Simulation summary

Compound & Case & Method & Remark & Initial-state contribution to the Ga 1s binding energy shift from the average over Ga atoms in the defect-free film [eV] & Defect-induced initial-state shift in the Ga 1s binding energy of the same atom [eV] \\
\hline
low-density a-InGaZnO$_{4}$ (ρ = 5.24 g/cm³) & Ga atom (bonded to 4 O; 3.09 Å from the defect) at interstitial H (charge +1; as a hydroxyl; nearest metals Ga at 2.4 Å, Zn at 2.7 Å, Zn at 2.9 Å, Zn at 2.9 Å and Ga at 3.1 Å) & r2SCAN & not checked against measurements; a learned potential made the glass; without the cell's charged background, about 0.2 eV higher per unit of positive charge; with the core hole its sign may differ & 0.20 & 0.09 \\